Calculations on the recoil ejection of H from the surface of (100) face of Si0.5Ge0.5, 2×1 reconstructed and covered with one hydrogen per dimer atom, after gaining 4.9 HCl units per square nanometer (PKA: H with 1 H–Ge bond to the surface, depth from topmost atom: 1.98 Å, direction: outward normal, cell: 1.22 nm², temperature: 0 K) with r2SCAN (remark: Bader's method divides the host's own bonds unreliably) yield an average Bader charge on the bonded Ge neighbours prior to recoil of 0.58 e.

Calculations on the recoil ejection of F from the surface of p(2×2)-reconstructed Ge(100) slab (initially adsorbate-free, tilted dimers) with F added at a surface density of 3.1 nm⁻² (PKA: outermost F with 1 F–Ge bond to the surface, direction: outward normal, cell: 1.28 nm², temperature: 0 K) with r2SCAN (remark: Bader's method divides the host's own bonds unreliably) yield an average Bader charge on the bonded Ge neighbours prior to recoil of 0.63 e.